DFT results

delafossite LaCuO2 [R-3m], interstitial Cu by DD-RSH-CAM (remark: further charges may be stable) → transition level above valence band (+1/0) 3.21 eV, transition level below conduction band (+1/0) 1.56 eV, transition level above valence band (0/-1) 3.87 eV, transition level below conduction band (0/-1) 0.90 eV
alpha-Al2O3 [R-3c], Mg on Al's site next to Y on Al's site by DFT (r2SCAN) → transition level above valence band (+2/+1) -0.39 eV, transition level above valence band (+1/0) -0.10 eV, transition level above valence band (0/-1) 0.53 eV
Ag1 Al1 Ge2 O6 [C2/c], point defect V(Ge) by hybrid DFT (HSE06) (remark: further charges may be stable) → transition level above valence band (+1/0) 0.60 eV, transition level below conduction band (+1/0) 2.64 eV, transition level above valence band (0/-1) 1.14 eV, transition level below conduction band (0/-1) 2.10 eV, transition level above valence band (-1/-2) 1.17 eV, transition level below conduction band (-1/-2) 2.07 eV
c-BN, S(N)-V(B) associate by DFT (r2SCAN) (remark: S_N–v_B(0) has rearranged away from the named sites) → transition level above valence band (+1/0) 0.32 eV, transition level above valence band (0/-1) 2.01 eV
Co1 O6 Sr2 Ta1 [Fm-3m], point defect V(O) by hybrid DFT (HSE06) (remark: further charges may be stable) → transition level above valence band (+2/+1) 1.60 eV, transition level below conduction band (+2/+1) 2.38 eV, transition level above valence band (+1/0) 3.50 eV, transition level below conduction band (+1/0) 0.48 eV
chalcopyrite GaAlAs2, point defect V(Ga) by hybrid DFT (HSE06) → transition level above valence band (+3/+1) 0.45 eV, transition level below conduction band (+3/+1) 1.63 eV, transition level above valence band (+1/-1) 0.64 eV, transition level below conduction band (+1/-1) 1.44 eV, transition level above valence band (-1/-2) 0.81 eV, transition level below conduction band (-1/-2) 1.27 eV
Al1 B1 Cu2 Se4 [I-4], point defect V(Cu), Wyckoff position 2c at (0, 0.5, 0.25) by hybrid DFT (HSE06) → transition level above valence band (0/-1) 0.10 eV, transition level below conduction band (0/-1) 2.54 eV
wurtzite-stannite Cu2HgSiSe4, point defect La(Hg) by hybrid DFT (HSE06) → transition level above valence band (+1/0) 1.05 eV, transition level below conduction band (+1/0) 0.00 eV
As1 Cu1 Ga2 Se2 [I-4m2], point defect V(Cu) by DD-RSH-CAM → transition level above valence band (0/-1) 0.05 eV, transition level below conduction band (0/-1) 1.14 eV
F8 Ge3 [P2_1/c], point defect H(i) by r2SCAN+rVV10 with HSE06 band edges → transition level above valence band (+1/-1) 3.20 eV, transition level below conduction band (+1/-1) 2.67 eV
kermesite (Sb2OS2) [P-1], point defect N(S), site multiplicity 2, Wyckoff letter i, coordinates 0.49, 0.31, 0.2 by hybrid DFT (HSE06) (remark: further charges may be stable) → transition level above valence band (0/-1) 0.15 eV, transition level below conduction band (0/-1) 1.81 eV
orthorhombic perovskite SrZrO3 [Pnma], point defect Al(Zr) by hybrid DFT (HSE06) → transition level above valence band (+1/-1) 1.10 eV, transition level below conduction band (+1/-1) 4.21 eV